tetragonal HfZrNbAu (P4mm) was studied in DFT (r2SCAN), where its elastic constant (C11) equals 169 GPa, its elastic constant (C12) equals 146 GPa, its elastic constant (C13) equals 114 GPa, its elastic constant (C33) equals 164 GPa, its elastic constant (C44) equals 63.7 GPa and its elastic constant (C66) equals 49.6 GPa. tetragonal PdAu3 (I4/mmm) was studied in DFT (r2SCAN), where its elastic constant (C11) equals 188 GPa, its elastic constant (C12) equals 133 GPa, its elastic constant (C13) equals 157 GPa, its elastic constant (C33) equals 185 GPa, its elastic constant (C44) equals 54.1 GPa and its elastic constant (C66) equals 22.1 GPa. Within DFT (r2SCAN), monoclinic Cu6Zn2Ga (C2/m) is found to have an elastic constant (C46) of -4.8 GPa. orthorhombic NbAuGaAl (Pmmm) was studied in DFT (r2SCAN), where its elastic constant (C44) equals 104 GPa, its elastic constant (C55) equals 51.8 GPa and its elastic constant (C66) equals 72.5 GPa. Within DFT (r2SCAN), orthorhombic LaMnAl4 (Pmma) is found to have an elastic constant (C44) of 71.9 GPa, an elastic constant (C55) of 51.0 GPa and an elastic constant (C66) of 76.1 GPa. C26H22CuN4O10 (P-1) was studied in r2SCAN+rVV10, where its elastic constant (C24) equals 0.5 GPa, its elastic constant (C25) equals 3.3 GPa, its elastic constant (C26) equals -1.5 GPa, its elastic constant (C34) equals 5.7 GPa, its elastic constant (C35) equals -8.1 GPa and its elastic constant (C36) equals -1.3 GPa. Within DFT (r2SCAN), orthorhombic Ti3GaC (Cmcm) is found to have an elastic constant (C11) of 313 GPa, an elastic constant (C12) of 95.7 GPa, an elastic constant (C13) of 88.3 GPa, an elastic constant (C22) of 240 GPa, an elastic constant (C23) of 82.2 GPa and an elastic constant (C33) of 339 GPa. Within DFT (r2SCAN), tetragonal Sr2Pd3ZnSi4 (P-4m2) is found to have an elastic constant (C11) of 165 GPa, an elastic constant (C12) of 47.4 GPa, an elastic constant (C13) of 77.3 GPa, an elastic constant (C33) of 148 GPa, an elastic constant (C44) of 54.4 GPa and an elastic constant (C66) of 28.1 GPa. Within r2SCAN+rVV10, tetragonal PaF5 (protactinium pentafluoride) (I4/m) is found to have an elastic constant (C16) of 4.1 GPa. Within DFT (r2SCAN), hexagonal La3Au2In3 (P-62m) is found to have an elastic constant (C11) of 86.7 GPa, an elastic constant (C12) of 52.6 GPa, an elastic constant (C13) of 55.5 GPa, an elastic constant (C33) of 78.5 GPa and an elastic constant (C44) of 38.0 GPa. orthorhombic MgNiAl4 (Pmma) was studied in DFT (r2SCAN), where its elastic constant (C44) equals 52.6 GPa, its elastic constant (C55) equals 58.1 GPa and its elastic constant (C66) equals 77.7 GPa. Cu2U3O8(CO3)2(OH)2·4H2O (P-1) was studied in r2SCAN+rVV10, where its elastic constant (C44) equals 44.2 GPa, its elastic constant (C55) equals 26.8 GPa, its elastic constant (C66) equals 24.4 GPa, its elastic constant (C14) equals 17.2 GPa, its elastic constant (C15) equals 5.2 GPa and its elastic constant (C16) equals 11.8 GPa. Within r2SCAN+U, monoclinic MnP2O7 (P2_1/c) is found to have an elastic constant (C44) of 101 GPa, an elastic constant (C55) of 54.0 GPa, an elastic constant (C66) of 74.0 GPa, an elastic constant (C15) of -7.1 GPa, an elastic constant (C25) of -33.2 GPa and an elastic constant (C35) of -7.6 GPa. tetragonal Sc2CoPtC (P4/mmm) was studied in DFT (r2SCAN), where its elastic constant (C11) equals 277 GPa, its elastic constant (C12) equals 58.8 GPa, its elastic constant (C13) equals 86.4 GPa, its elastic constant (C33) equals 322 GPa, its elastic constant (C44) equals 55.6 GPa and its elastic constant (C66) equals 61.5 GPa. Within r2SCAN+rVV10, Ba12Pd5Pt (C2/m) is found to have an elastic constant (C46) of -2.2 GPa. orthorhombic Ta3B4 (Immm) was studied in DFT (r2SCAN), where its elastic constant (C44) equals 262 GPa, its elastic constant (C55) equals 210 GPa and its elastic constant (C66) equals 265 GPa. orthorhombic SrMg5Ag2 (Immm) was studied in DFT (r2SCAN), where its elastic constant (C11) equals 46.6 GPa, its elastic constant (C12) equals 31.7 GPa, its elastic constant (C13) equals 35.5 GPa, its elastic constant (C22) equals 72.5 GPa, its elastic constant (C23) equals 24.1 GPa and its elastic constant (C33) equals 60.5 GPa. monoclinic LiHoW2O8 (P2/c) was studied in DFT (r2SCAN), where its elastic constant (C46) equals 16.3 GPa. monoclinic Pb8Ti8O23 (Pm) was studied in r2SCAN+U, where its elastic constant (C46) equals -21.1 GPa. monoclinic Cs7Fe2O8 (P2_1/c) was studied in r2SCAN+U, where its elastic constant (C44) equals 10.0 GPa, its elastic constant (C55) equals 13.7 GPa, its elastic constant (C66) equals 9.9 GPa, its elastic constant (C15) equals 4.3 GPa, its elastic constant (C25) equals 2.5 GPa and its elastic constant (C35) equals -2.4 GPa. Within DFT (r2SCAN), hexagonal HoPdZn (P-62m) is found to have an elastic constant (C11) of 137 GPa, an elastic constant (C12) of 79.6 GPa, an elastic constant (C13) of 87.7 GPa, an elastic constant (C33) of 116 GPa and an elastic constant (C44) of 32.0 GPa. Within r2SCAN+rVV10, tetragonal MgZnSnSe4 (I-4) is found to have an elastic constant (C16) of 1.1 GPa. monoclinic SrCaLaSbO6 (Pc) was studied in DFT (r2SCAN), where its elastic constant (C46) equals 5.8 GPa. Within r2SCAN+rVV10, rhombohedral Ba3SeF3 (R-3) is found to have an elastic constant (C15) of 3.8 GPa.